Task: estimate the LAK on r²SCAN geometries result for an O atom (bonded to 2 Ga and 2 Zn; 2.72 Å from the defect) at an O vacancy holding two H (charge +2; as one H on metal and a hydroxyl; the missing O was bonded to 2 Ga and 1 Zn; nearest metals Ga at 1.7 Å, Zn at 2.0 Å, Ga at 2.5 Å, Zn at 2.9 Å and Ga at 3.1 Å) in amorphous Ga-Zn-O with Ga:Zn = 2:1 (remark: such values missed their lab check; a learned potential made the glass; includes a lasting rearrangement of the glass).
Answer: C_Q (e²qQ/h) of ¹⁷O -3.93 MHz

Q: What does rev-vdW-DF2 give for an ordered monolayer of the carboxylic acid C8H8O2 (R-COOH → RCOO* + H*, R = benzyl, H* on a surface anion) on bare (001)-oriented monoclinic WO3 surface (3.69 molecules per nm², 2 per cell) (remark: not checked against measurements; protons moved, so the layer isn't quite the equation's product)?
A: The SAM formation energy per molecule vs the unfunctionalized surface and gas-phase precursor (negative if exothermic) is -1.63 eV and the grafting energy per unit area from the vapour onto the ungrafted surface (negative = favourable) is -6.0 eV/nm².

Task: estimate the DFT (r2SCAN) result for a Zn atom (bonded to 4 O at 1.92 to 1.98 Å) in amorphous Ga-Zn-O with Ga:Zn = 1:5 (defect-free, quenched sample 7) (remark: such values missed their lab check; a learned potential made the glass).
Answer: electric quadrupole interaction constant C_Q(⁶⁷Zn) -15.6 MHz and asymmetry parameter η of the electric field gradient tensor 0.34

Q: What does r²SCAN+rVV10 give for the band of the antisymmetric N-C stretch of CH3 bonded to N (mixed with the rock of CH3 bonded to N; one mode per cell) at the reacting site after the step SiMe3(NMe2) → SiMe3* + NMe2* on bare Mo(110) surface (1.1 nm² cell) (remark: the product may have lower forms)?
A: The mean length of the bonds involved in the stretch is 1.468 Å, the interatomic force constant along the bond axis, from the Cartesian Hessian is 17.7 eV/Å² and the contribution of the assigned motion to the band is 62 %.

Q: What does r²SCAN ΔSCF give for the Y-Hf pair (YLa–HfLa) in hexagonal La2O3 (charge +1, on the O site with 4 La at 2.37 to 2.45 Å, atom: Y with 7 O at 2.24 to 2.60 Å, part of the defect) (remark: such values missed their lab check, which had only other elements)?
A: The Y 3d core-level binding energy shift relative to substitutional Y on the La site in charge state 0 is -0.08 eV, the initial-state contribution to the Y 3d core-level shift relative to substitutional Y on the La site in charge state 0 is -0.14 eV and the final-state component of the Y 3d CLS (vs. Y_La with q = 0) is 0.06 eV.

Q: What does r²SCAN+rVV10 give for selenium substituting for sulfur in a free-standing black-phosphorus-like puckered SnS monolayer (remark: not checked against measurements)?
A: The charge-neutral formation energy, solid Se and α-S references is 0.15 eV.

Task: estimate the DFT (r2SCAN) result for an O atom (bonded to 3 In; 3.09 Å from the defect) at interstitial H (charge -1; as a hydroxyl; nearest metals Ga at 2.4 Å, Ga at 2.6 Å, Ga at 2.6 Å, In at 2.7 Å and In at 3.4 Å) in amorphous In-Ga-O with In:Ga = 1:1 (remark: such values missed their lab check; a learned potential made the glass; metals trap two of the electrons, and in HSE06 such forms are almost never as stable as charge +1).
Answer: C_Q (e²qQ/h) of ¹⁷O 4.16 MHz and asymmetry parameter η of the electric field gradient tensor 0.64

Q: What does rev-vdW-DF2 give for the reaction cyclo[CH(SiH)CHCHCHCH]* → cyclo[CH(Si)CHCHCHCH]* + H* on Si/Ti-terminated C54-TiSi2(131) (axes a < b < c) (remark: this method missed its lab check)?
A: The reaction barrier measured from the adsorbed reactant is 0.32 eV.

Task: estimate the binary-encounter-Bethe (BEB) theory on G0W0 levels//ωB97X-D3(BJ) result for gaseous Ag(PH3) (name: (phosphine)silver) (remark: not checked against measurements).
Answer: total electron ionization cross section at 8 eV 0.997 Å², total electron ionization cross section at 10 eV 1.68 Å², total electron ionization cross section at 12 eV 2.42 Å², total electron ionization cross section at 15 eV 3.89 Å², total electron ionization cross section at 20 eV 6.39 Å² and total electron ionization cross section at 30 eV 9.44 Å²

Q: What does PBEsol on rescaled r²SCAN geometries give for a free-standing 0.42 nm thick (100) film of Cu3Al [Pmmn] (with the a axis shorter than b, 2 atomic layers) (remark: not checked against measurements)?
A: The excess energy with respect to bulk at 0 K is 0.539 eV per atom and the excess energy per unit nominal surface area at 0 K is 1.51 J m⁻².

Task: estimate the LAK on r²SCAN geometries result for Mn-doped InGaZnO4 (R3m, 11.1% of Ga sites substituted, 1.4×10²¹ cm⁻³) (crystal with Ga and Zn in separate layers, periodic array of neutral dopants, at the undoped r2SCAN lattice, no spin-orbit coupling) (remark: not checked against measurements).
Answer: M_tot per dopant 4 μB, atom-resolved magnetic moment M(Mn) 3.66 μB and magnetization on the sites adjacent to Mn 0.10 μB

Q: What does ωB97M-V//ωB97X-D3(BJ) give for the gas-phase reaction Hf(CH3O)(MeCp)2(CH3) + SiH(NH2)3 → HfH(CH3O)(MeCp)(CH3) + Si(NH2)3(cyclo[C(CH3)CHCHCHCH]) (second reactant: a molecular model of a hydride on nitride; surface modeled: silicon nitride) (remark: not checked against measurements; the saddle lies below the separated products; another of the model's groups binds in the highest saddle, which may lie too low)?
A: The 298 K activation enthalpy for the singlet channel measured from the separated-reactant asymptote is 159.7 kJ mol⁻¹.

Task: estimate the optB86b-vdW on r²SCAN geometries result for Bi diffusion via vacancies in intermetallic Al3Sc [Pm-3m] (on Al's site, paired with a vacancy of Al) (remark: the same calculation in r2SCAN missed its lab check).
Answer: activation energy for diffusion with a frozen-in vacancy concentration 0.53 eV

Q: What does hybrid DFT (HSE06) give for the S-Nb pair (SO–NbHf) in baddeleyite-type HfO2 (charge -1, spin 1, on the O site with 3 Hf at a mean 2.08 Å, about C1 symmetry, nucleus: Hf with 7 O at 2.05 to 2.26 Å, 3.31 Å from the atom with the most spin) (remark: hardly checked against measurements for such a metal; the isotropic part lacks core polarization)?
A: The ¹⁷⁷Hf Fermi contact hyperfine interaction is 4.79 MHz and the ¹⁷⁷Hf anisotropic hyperfine parameter b (A∥ = a + 2b) is -0.12 MHz.

Q: What does r²SCAN+rVV10 give for the etch step (*Ge)2(*GeH)Ge• + F2(g) → (*Ge)2(*GeH)GeF + F(g) (the dangling bond taking F from F2) on Ge(100)-(2×1), with one H on each dimer atom (1.28 nm² cell) (remark: not checked against measurements; other bonds change too)?
A: The energy of the separated products relative to the separated reactants is -3.20 eV, the ΔE (separated reactants → adsorbed products) is -6.56 eV and the desorption energy E_des of the volatile product is 3.36 eV.

Q: What does PBEsol on rescaled r²SCAN geometries give for one additional Ar atom incorporated in an amorphous Ti35Si22N43 matrix (in one cell, at the highest saddle of the easiest endless path, with nearby atoms Ti 2.49, N 2.51, Ti 2.52, N 2.56, Si 2.56, Si 2.63, N 2.68, N 2.68, N 2.78, Ti 3.00 Å away, without zero-point energy) (remark: not checked against measurements; a most stable site has a host atom moved to another place, and a lower one may have been missed; for H in metallic glasses such barriers are mostly above the measured ones; a learned potential made the glass)?
A: The activation energy for diffusion is 4.05 eV.

Task: estimate the B3LYP-D4/C-PCM with no outer waters result for the monocation [In(H3SiO4)2(H2O)5]⁺ in water solution (pentagonal bipyramidal, singlet, ligand bound by 2 O, protonated at O ×6; ligand, in any protonation state: silicate).
Answer: shortest In–O_lig distance 2.056 Å, longest In–O(L) distance 2.072 Å, minimum In–O(H2O) bond distance 2.343 Å and largest In–Ow bond distance 2.420 Å

Task: estimate the LAK on r²SCAN geometries result for a Zn atom (bonded to 4 O; 2.36 Å from the defect) at interstitial H (charge -1; as a hydroxyl; nearest metals Zn at 2.4 Å, In at 2.7 Å, In at 3.1 Å, Ga at 3.1 Å and Ga at 3.2 Å) in amorphous mixed oxide of indium, gallium and zinc in the atomic proportions 4:1:1 (remark: such values missed their lab check; a learned potential made the glass; it may ionize in a larger cell; metals trap two of the electrons, and in HSE06 such forms are almost never as stable as charge +1; includes a lasting rearrangement of the glass; the sign means little, as η is near 1).
Answer: electric quadrupole interaction constant C_Q(⁶⁷Zn) -9.7 MHz

Q: What does PW6B95-D3(BJ)//ωB97X-D3(BJ) give for the abstraction reaction Hf(CH3O)4 + O → Hf(CH3O)3(HCHO) + OH in the gas phase (remark: the same calculation in ωB97M-V missed its lab check on transition metals' reaction enthalpies)?
A: The H(products) − H(reactants) at 298 K is -38.5 kJ mol⁻¹.

Q: What does RPBE ΔSCF on r²SCAN+rVV10 geometries give for a Cl atom (in ClSi; bonded to Si) of reacted SiHCl3 (split into ClSi (on Ta), H (on Ta) and 2 × Cl (on Ta)) on bare Ta(110) (coverage 0.81 per nm²) (remark: its lab check passed, but had no case like this; other products may be lower)?
A: The Cl 2p3/2 core-level binding energy relative to EF (calibrated against one experimental peak) is 198.82 eV.

Q: What does HSE06-D3(BJ)//r²SCAN+rVV10 give for the reaction Ga(CH3)3(g) → Ga(CH3)2* + CH3* (dissociative adsorption) at two neighbouring atoms of a step's edge (bare Si and bare Si) on otherwise H-covered Si(001)-2×1 with unrebonded SB steps (4.73 nm² cell) (remark: not checked against measurements)?
A: The reaction energy ΔE, separated reactants → product is -3.06 eV.

Task: estimate the r²SCAN on HSE06 geometries result for a Rh dopant on a Zr site (RhZr) in baddeleyite (O2Zr) (charge +2, spin 3/2, about C1 symmetry, nucleus: Rh with 6 O at 1.83 to 2.13 Å, part of the defect and with the most spin) (remark: transition-metal guests' couplings missed their lab check; a lower, rearranged state exists; the orbital term is left out, and may be large).
Answer: ¹⁰³Rh isotropic hyperfine coupling constant A_iso 24.3 MHz and anisotropic ¹⁰³Rh hyperfine constant b (A∥ = a + 2b) -5.66 MHz

Task: estimate the r²SCAN ΔSCF on r²SCAN+rVV10 geometries result for a surface Ti atom (bonded to 5 O, and to Cl of the adsorbate; 0.6 Å below the adsorbate-free surface's top heavy atom) beside reacted SiCl4 (split into Cl3Si (on O and Ti) and Cl (on Ti)) on pristine anatase TiO2(101) (coverage 0.86 per nm²) (remark: its lab check passed, but had no case like this; its calibration, in a metal, may not carry over; other products may be lower; less sure for a transition metal in a compound).
Answer: BE(Ti 2p3/2) relative to E_vac of the surface prior to adsorption (single-line experimental calibration) 463.57 eV

Q: What does LAK ΔSCF on r²SCAN geometries give for an In atom (with a share of the trapped electrons; neighbours O at 2.15, 2.15, 2.23, 2.25 and 2.33 Å; nearest metal In at 3.07 Å; 2.63 Å from the defect) at interstitial H (charge -1; as a hydroxyl; nearest metals In at 2.6 Å, In at 2.6 Å, Ga at 2.8 Å, Ga at 2.9 Å and In at 2.9 Å) in amorphous In-Ga oxide (In:Ga = 2:1) (remark: not checked against measurements; a learned potential made the glass; it may ionize in a larger cell; metals trap two of the electrons, and in HSE06 such forms are almost never as stable as charge +1; includes a lasting rearrangement of the glass; without the cell's charged background, about 0.2 eV higher per unit of positive charge)?
A: The XPS chemical shift ΔEb of the In 3d level relative to its mean in the defect-free film is -0.59 eV.

Task: estimate the LAK on r²SCAN geometries result for an O atom (bonded to 2 In and 2 Zn; 3.19 Å from the defect) at an O vacancy holding one H (charge -1; as H on metal; the missing O was bonded to 2 In and 1 Ga; nearest metals In at 1.8 Å, In at 1.8 Å, Ga at 2.1 Å, In at 3.1 Å and Ga at 3.2 Å) in amorphous mixed oxide of indium, gallium and zinc in the atomic proportions 4:2:3 (remark: such values missed their lab check; a learned potential made the glass; it may ionize in a larger cell; metals trap two of the electrons, and in HSE06 such forms are almost never as stable as charge +1).
Answer: C_Q (e²qQ/h) of ¹⁷O -4.13 MHz

Q: What does ωB97M-V//ωB97X-D3(BJ) give for the gas-phase dissociative ionization e⁻ + MnCp(CO)2(PH3) → MnCp(CO)2⁺ + PH3 + 2 e⁻ (remark: not checked against measurements; the double hybrid and the other functionals disagree; a ground state's spin is unsure)?
A: The Eth (thermochemical, 0 K) is 7.90 eV.

Q: What does DFT (r2SCAN) give for W diffusion via vacancies in rhodium silicide RhSi [Pnma] (on Rh's site, paired with a vacancy of Rh, axes b < a < c) (remark: this method missed its lab check; an upper bound)?
A: The activation energy for diffusion with a frozen-in vacancy concentration is 2.60 eV.

Task: estimate the hybrid DFT (HSE06) result for the Ti-P pair (TiSi–PC) in 4H-CSi (4H polytype, charge 0, spin 1/2, on the quasi-cubic site of C and the quasi-cubic site of Si, about Cs symmetry) (remark: not fully relaxed).
Answer: combined contribution of all carbon atoms to the net spin magnetisation 0.12 electrons, combined contribution of all phosphorus atoms to the net spin magnetisation 0.02 electrons, combined contribution of all silicon atoms to the net spin magnetisation 0.14 electrons and combined contribution of all titanium atoms to the net spin magnetisation 0.72 electrons

Task: estimate the DFT (r2SCAN) result for a freestanding 1.3-nm-diameter nanowire oriented along the [100] direction of hafnium silicide HfSi2 [Cmcm] (30 atoms per repeat, as Hf10Si20) (remark: not checked against measurements; partly reconstructed from the ideal cut).
Answer: excess energy with respect to bulk at 0 K 0.557 eV per atom and excess energy per unit nominal surface area at 0 K 1.79 J m⁻²

Q: What does PBEsol ΔSCF on r²SCAN+rVV10 geometries give for a W atom (in a molecule with no bond to the surface; bonded to 4 N) of intact adsorbed W(NtBu)2(NMe2)2 on hydroxyl-terminated α-Al2O3(0001) at a bridging OH coverage of 15.3 nm⁻² (coverage 0.73 per nm²) (remark: not checked against measurements; less sure for a transition metal in a compound)?
A: The core-level W 4f7/2 binding-energy shift (relative to W bonded to 4 N in gaseous W(NtBu)2(NMe2)2) is -0.63 eV.

Task: estimate the harmonic transition-state theory on RPBE//rev-vdW-DF2 result for the reaction AlH(CH3)2* → AlH(CH3)* + CH3* on Al-terminated θ-CuAl2(001) precovered with 3.8 (Cp) per nm² (1.83 nm² cell) (remark: the surface itself rearranges; an adsorbed state may be short-lived; the barrier may be far too high, as the path may not begin at the reactant's lowest pose; the saddle has no imaginary mode on a rigid slab; the layer rearranges into a higher form than its reference, and a lower one may exist; the search may have missed a lower arrangement of the layer).
Answer: log10 k_fwd (s⁻¹) at 200 °C -11.0, log10 k_fwd (s⁻¹) at 300 °C -7.3, log10 k_fwd (s⁻¹) at 400 °C -4.7 and log10 of the site-normalized backward rate constant in s⁻¹ at unit coverages, 300 °C 8.1

Task: estimate the TASK on r²SCAN geometries result for anatase TiO2 (I41/amd) containing 1.8×10²¹ cm⁻³ substitutional Ge on Ti sites (6.25% site fraction) (periodic array of neutral dopants, at the undoped r2SCAN lattice, no spin-orbit coupling) (remark: not checked against measurements).
Answer: doping-induced shift of the lowest sublevel of the split valence band edge -0.062 eV, spectral weight w of the lowest-lying state split from the VB edge 35 %, valence band edge shift due to doping (second split component from the bottom) 0.069 eV and Bloch spectral weight of the second level of the split VBM in order of increasing energy 63 %